{"formula": "tetragonal La3 N5 Se2 Ta2", "sg": "I4/mmm, No. 139", "case": "holes", "xc": "r2SCAN + spin-orbit coupling", "remark": "The undoped crystal's own electrons and holes change the coefficient by 10 μV/K or more up to 10¹⁹ per cm³ at 600 K and up to 10²⁰ at 900 K, and the second set's often at heavier doping and lower temperature too. Those values, of which some even have their sign reversed, hang on the gap, and on giving electrons and holes the same relaxation time. r2SCAN usually makes a gap too narrow. HSE06 gives these bands a gap of 0.72 eV", "maximum PF/τ at room temperature [×10¹⁰ W/(m K² s)]": 5.1, "maximum PF/τ at 600 K [×10¹⁰ W/(m K² s)]": 19, "maximum PF/τ at 900 K [×10¹⁰ W/(m K² s)]": 36}